Computed values

With HSE, we obtain for Ca3SbN (Pm-3m) a calculated E_g^dir of 1.10 eV.

Calculations on NaAuS2 (C2/m) with HSE yield a calculated E_g^dir of 2.01 eV.

With HSE, we obtain for LiBeB2N3 (Cmcm) a calculated E_g^dir of 4.79 eV.

With HSE, we obtain for B2S3 (P6_3/m) a calculated E_g^dir of 3.02 eV.

Calculations on RbLiO (P6_3/mmc) with HSE yield a calculated E_g^dir of 3.83 eV.

With HSE, we obtain for Cu2ZnGa2Te5 (C2) a calculated E_g^dir of 1.36 eV.

With HSE, we obtain for Sb2TeSe2 (R-3m) a calculated E_g^dir of 0.82 eV.

Calculations on Si2O3I2 (P321) with HSE yield a calculated E_g^dir of 5.15 eV.

Calculations on α-TiNI with HSE yield a calculated E_g^dir of 0.54 eV.

Calculations on Na2Si3O7 (Cmc2_1) with HSE yield a calculated E_g^dir of 6.71 eV.

With HSE, we obtain for LaAgCdP2 (P3m1) a calculated E_g^dir of 1.51 eV.

Calculations on SrS4O13 (P1) with r²SCAN yield a calculated E_g^dir of 5.85 eV.